Ti₄CoAg (P4/mmm)
functional: MACE-MPA-0 (machine-learned potential)
cell volume per atom: 15.8 A^3/atom

In₄Sn₄Bi₃Sb (P-43m)
functional: PBEsol
remark: doubtful
DOS near EF (about ±0.4 eV): 0.313 states/eV per atom

La₂MoO₆ (I-42m), under 6 GPa
functional: r2SCANh
onset energy of strong light absorption (abs. coeff. 10/μm): 5.293 eV
reflectivity at 589 nm: 12.23 %
refractive index n (λ = 589 nm): 2.076
optical constant k at λ = 589 nm: 0.000
refractive index n (λ = 193 nm): 2.117
optical constant k at λ = 193 nm: 0.557

NiPd₃Ge₄ (Pm)
functional: SevenNet-l3i5 (machine-learned potential)
incompressibility: 122 GPa